Computed values

isolated Cu adatom on Mo(110) under 3% biaxial tensile strain by r²SCAN+rVV10 -> distance to the nearest Mo atom (at its lowest site) 2.49 Å, height above the clean surface's outermost atom (at its lowest site) 1.81 Å, Bader charge (at its lowest site) -0.32 e, magnitude of its Hirshfeld spin moment (at its lowest site) 0.00 μB